DFT results

formula & case & theory & remark & result \\
\hline
densified a-SiO$_{2}$ & reaction Si-O + NH3 → Si-NH2 + H-O of one molecule with one Si-O bond, attack at the Si of one SiO4 unit, 1.62 Å bond taken as typical, leaving O shared by 2 Si with a bridging angle of 125° & r2SCAN on r2SCAN+rVV10 geometries & barely checked against measurements; the glass is a bond-switching model; probably about 0.2 eV too low, to judge by coupled cluster on molecules; a higher saddle may lie on the way & ΔE‡ (relative to the separated gas molecule and glass) 2.70 eV \\
a-Si$_{3}$N$_{4}$ surface model with 4.3 NH$_{2}$ sites and 4.3 NH sites per nm² & etch step (*N)2SiF2 + HF(g) + HF(g) → (*N)SiF3 + *NH + HF(g) (HF breaking the Si-N back bond, with a second HF as the proton's relay; once the site has reacted with 1 HF), Si site, starting coordination 2 F (1.59, 1.61 Å) + 2 N (1.73, 1.75 Å), rupture of the 1.73 Å bond, lateral cell area 1.16 nm² & HSE06-D3(BJ)//r2SCAN+rVV10 & r2SCAN+rVV10 missed its lab check on barriers; a higher saddle may lie on the way; its edge-sharing tetrahedra may be unusually reactive; one patch of a glass that a learned potential made; one site of one small amorphous model; the surface is metastable, as it has a lower form & barrier height relative to the separated reactants 0.09 eV; reverse activation energy relative to the adsorbed products 0.92 eV \\